Simulation summary

Q: What does RPBE on r2SCAN geometries give for Y migration by the vacancy mechanism in VN (P-6m2) (on V's site, paired with a vacancy of V) (remark: not checked against measurements; a structure wasn't relaxed in its final electronic state; activation energies built on it missed their lab check)?
A: The migration energy in the (001) plane is 2.80 eV, the upper bound on the 3D migration barrier is 2.99 eV and the peak energy of the highest impurity–vacancy exchange step, measured from the most strongly bound impurity–vacancy pair is 1.14 eV.

Task: estimate the optB86b-vdW on r2SCAN geometries result for zirconium diffusing by the vacancy mechanism in intermetallic OsAl (Pm-3m, no. 221) (starting from Zr_Os + V_Os, lowest-energy pair with Zr moved to the Al site) (remark: not checked against measurements; an upper bound; activation energies built on it missed their lab check).
Answer: migration barrier in all three dimensions 3.19 eV and peak energy of the highest impurity–vacancy exchange step, measured from the most strongly bound impurity–vacancy pair 1.62 eV

Task: estimate the PBEsol result for the Si atom adsorbed on the Si-terminated (101) surface of MoSi2 (space group C11b) (lowest-energy termination, no surface reconstruction) (remark: the same calculation in r2SCAN missed its lab check on pure metals' adatoms; this ideal face wouldn't be stable in equilibrium).
Answer: energy barrier to migration parallel to [010] 0.42 eV and migration energy E_m for motion across [010] 0.62 eV

Task: estimate the RPBE result for interstitial Al hopping along the (11-21) twin boundary in WC-type TaN (remark: not checked against measurements; some host atoms leave their sites in the lowest form).
Answer: [11-2-6] migration barrier 3.66 eV

Task: estimate the PBEsol result for diffusion of the pair of substitutional Ru and a vacancy on Ti sites in bulk C54 TiSi2 (remark: not checked against measurements).
Answer: activation barrier for migration 4.21 eV

Q: What does optB86b-vdW on r2SCAN geometries give for rhodium diffusing interstitially in molybdenum carbide (Mo2C) (Pbcn, no. 60) (axes a < c < b) (remark: not checked against measurements)?
A: The migration barrier E_m (∥ [001]) is 1.05 eV, the migration barrier in all three dimensions is 1.63 eV and the solution energy at the highest saddle point, relative to bulk Rh is 5.86 eV.

Q: What does PBEsol on r2SCAN geometries give for bismuth diffusing by the vacancy mechanism in vanadium nitride (V2N) (P-31m, no. 162) (on the V sublattice, in a pair with one V vacancy) (remark: not checked against measurements; activation energies built on it missed their lab check)?
A: The migration energy in the (001) plane is 3.77 eV, the upper bound on the 3D migration barrier is 4.08 eV and the peak energy of the highest impurity–vacancy exchange step, measured from the most strongly bound impurity–vacancy pair is 3.14 eV.

Task: estimate the r²SCAN result for diffusion of the B interstitial or interstitialcy along the Σ3 (111)[1-10] symmetric tilt grain boundary in diamond-cubic Si (net charge 0 e) (remark: not checked against measurements; a filled level lies in the conduction band, so the defect's own charge may not be the cell's).
Answer: [1-10] migration barrier 0.48 eV, [11-2] migration barrier 0.48 eV, lowest-direction migration energy relative to bulk 0.21 eV and migration barrier in the easiest direction minus the bulk's, plus the segregation energy -0.05 eV